DFT results

r²SCAN predicts that ZrSnO4 (Pc) has a magnetic moment of 0.00 μB per atom.
r2SCAN+rVV10 gives Rb7NbBi2Sb2 (Pmn21) a magnetic moment of 0.00 μB per atom.